DFT (r2SCAN) predicts that Pr3HfSb5 (space group P63/mcm) has a formation energy of -1.09 eV/atom. phonons at Γ and the response to a field (r2SCAN) gives BaSrAuSb (space group P4/nmm) (temperature: 300, bands: hse06, carriers: holes, doping: 19) a static permittivity, as AMSET was given it of 27.6 and a polar phonon's effective energy of 15 meV. r2SCAN0 gives OF2 (space group Aea2) a volume of 15.8 Å³/atom. r2SCAN, of the electrons alone, at long wavelengths gives CsSn2I5 (space group C2/m) a birefringence of 0.465 and a refractive index of 2.713. r2SCAN, from the optical spectrum gives MgTi2N3 (space group Immm) a plasma energy of the free electrons of 4.56 eV. r2SCAN+U gives CsNa2Mo3O6 (space group P-3m1) a calculated band gap of 1.67 eV. AMSET without the carriers' screening of phonons (r2SCAN's bands fitted to HSE06's, with spin-orbit coupling) predicts that TlCuHfSe3 (space group Cmcm) (temperature: 600, bands: hse06, carriers: electrons, doping: 19) has a mobility of electrons at 600 K by AMSET of 8 cm²/(V s), a mobility of electrons at 600 K by AMSET along the second-best axis of 1 cm²/(V s), a share of polar phonons in the pure crystal's scattering of electrons at 600 K of 98 %, a rate at which polar phonons scatter electrons in the pure crystal at 600 K of 362.9 per ps, a mobility with 10¹⁹ electrons per cm³ at 600 K by AMSET of 8 cm²/(V s) and a conductivity with 10¹⁹ electrons per cm³ at 600 K by AMSET of 12 S/cm. DFT (r2SCAN) gives Y2ZrNb2B10 (space group P6mm) a bulk modulus of 228 GPa.